formula; symmetry; functional; remark; result
CaPb2S3; P-3m1; DFT-PBEsol; -; "elastic stiffness constant C13 46.19 GPa; elastic stiffness constant C33 93.87 GPa; elastic stiffness constant C44 49.12 GPa; polycrystalline Poisson's ratio ν (Hill average) 0.265; aggregate compressional wave velocity VP 4.142 km s⁻¹; transverse wave speed cT in a polycrystalline solid 2.343 km s⁻¹"
NaLiV2S4; P-3m1; DFT-HSE06; -; "elastic stiffness constant C13 34.98 GPa; elastic stiffness constant C33 160.4 GPa; elastic stiffness constant C44 50.33 GPa; polycrystalline Poisson's ratio ν (Hill average) 0.215; aggregate compressional wave velocity VP 6.838 km s⁻¹; transverse wave speed cT in a polycrystalline solid 4.119 km s⁻¹"
Fe6CGe2; P-62m; DFT-PBEsol; -; "elastic stiffness constant C13 170.1 GPa; elastic stiffness constant C33 282.4 GPa; elastic stiffness constant C44 133.6 GPa; max. atomic spin moment ms 2.192 μB; polycrystalline Poisson's ratio ν (Hill average) 0.338; aggregate compressional wave velocity VP 6.209 km s⁻¹"
Ga2Al2As3Sb; R3m; DFT-r2SCAN; -; "elastic stiffness constant C13 32.06 GPa; elastic stiffness constant C33 142.2 GPa; elastic stiffness constant C44 36.18 GPa; polycrystalline Poisson's ratio ν (Hill average) 0.245; HV (empirical estimate) 6.208 GPa; aggregate compressional wave velocity VP 5.148 km s⁻¹"
LiCd2GaSe4; I-4; DFT-PBEsol; -; "elastic stiffness constant C13 36.88 GPa; elastic stiffness constant C33 57.51 GPa; elastic stiffness constant C44 21.03 GPa; polycrystalline Poisson's ratio ν (Hill average) 0.336; aggregate compressional wave velocity VP 3.627 km s⁻¹; transverse wave speed cT in a polycrystalline solid 1.802 km s⁻¹"
LaNbP2; R-3m; DFT-PBEsol; -; "elastic stiffness constant C13 95.27 GPa; elastic stiffness constant C33 199.2 GPa; elastic stiffness constant C44 107.1 GPa; polycrystalline Poisson's ratio ν (Hill average) 0.269; aggregate compressional wave velocity VP 5.894 km s⁻¹; transverse wave speed cT in a polycrystalline solid 3.313 km s⁻¹"
TiFeIr6; P-6m2; DFT-r2SCAN; not the ground state; "elastic stiffness constant C13 183.8 GPa; elastic stiffness constant C33 566.0 GPa; elastic stiffness constant C44 121.1 GPa; max. atomic spin moment ms 3.083 μB; polycrystalline Poisson's ratio ν (Hill average) 0.285; aggregate compressional wave velocity VP 5.255 km s⁻¹"
Pt3Ni4; R3; DFT-PBEsol; -; "elastic stiffness constant C13 162.9 GPa; elastic stiffness constant C33 409.9 GPa; elastic stiffness constant C44 75.63 GPa; max. atomic spin moment ms 0.716 μB; polycrystalline Poisson's ratio ν (Hill average) 0.338; aggregate compressional wave velocity VP 4.871 km s⁻¹"